First-principles data

Al2GaInN4 (P3m1) was studied in GGA-PBEsol, where its theoretical smallest direct gap equals 1.096 eV.

Within HSE06@PBE, an atomically thin sheet of ordered Zn0.25Cd0.75Se (I-42m) (5 layers) is found to have a theoretical smallest direct gap of 1.658 eV.

Within HSE06@PBE, the (010) surface of Ge5STe4 (Cm) (4.1 Å film) (remark: doubtful) is found to have a theoretical smallest direct gap of 0.962 eV.

Within HSE06@PBE, RbCs5Cl6 (10-10) (P-3m1) (4.2 Å film) is found to have a theoretical smallest direct gap of 4.785 eV.